Simulation summary

[r²SCAN] monoclinic Sr3LaSc8O16(001) (Pm): surface energy γ = 1.19 J/m^2
[r²SCAN] orthorhombic Zr3As(001) (Cmcm): surface energy γ = 1.82 J/m^2
[r²SCAN] LaTa3O9 (Pnma), (100) surface: surface energy γ = 1.25 J/m^2
[r²SCAN] hexagonal ScRu3Be2Al6(11-21) (P6/mmm): surface energy γ = 1.92 J/m^2
[r²SCAN] rhombohedral SrY2Rh9(10-11) (R-3m): surface energy γ = 1.77 J/m^2
[r²SCAN] orthorhombic HfSnO4(100) (Pmmm): surface energy γ = 1.37 J/m^2
[r²SCAN] tetragonal ScNiGa5(112) (P4/mmm), no spin: surface energy γ = 0.96 J/m^2
[r²SCAN] monoclinic Ga8Al7PbAs15S(11-1) (Cm): surface energy γ = 0.59 J/m^2
[r2SCAN+rVV10] orthorhombic BSI(010) (Pca21): surface energy γ = 0.17 J/m^2
[r²SCAN] hexagonal GaAsO3(0001) (P6322): surface energy γ = 0.03 J/m^2
[r²SCAN] tetragonal Ba4AgCu3S4F4(100) (P-42m): surface energy γ = 0.62 J/m^2
[r2SCAN+rVV10] orthorhombic Gd3NTe3(110) (Cmce): surface energy γ = 0.71 J/m^2
[r²SCAN] low-temperature LaIr2Si2(105): surface energy γ = 1.63 J/m^2
[r²SCAN] monoclinic LaYCoAlO6(111) (Pc), no spin: surface energy γ = 1.58 J/m^2
[r²SCAN] monoclinic KCr3Ir2S8(20-1) (C2/m): surface energy γ = 0.50 J/m^2
[r2SCAN+rVV10] FeB-type lanthanum monosilicide(010): surface energy γ = 1.04 J/m^2
[r²SCAN] MgPd2As (Pnma), (201) surface: surface energy γ = 0.89 J/m^2
[GGA-PBEsol] orthorhombic Sc2Hf2TaSi3(001) (Cmcm): surface energy γ = 1.80 J/m^2
[r2SCAN+rVV10] monoclinic LaBr2Cl(101) (P21/m): surface energy γ = 0.27 J/m^2
[r²SCAN] hexagonal Al2W3N6(0001) (P63/mcm): surface energy γ = 2.44 J/m^2
[r²SCAN] MnFe3Si4 (R3), (3-1-21) surface: surface energy γ = 2.01 J/m^2
[r²SCAN] Li3Zn2Be2Al3S10 (P1), (001) surface: surface energy γ = 0.49 J/m^2
[r²SCAN] SrAcAlTiO6 (P42/mmc), (112) surface: surface energy γ = 1.64 J/m^2
[r²SCAN] orthorhombic CrW2N3(023) (Cmcm) (remark: perhaps lowered by a distortion): surface energy γ = 1.91 J/m^2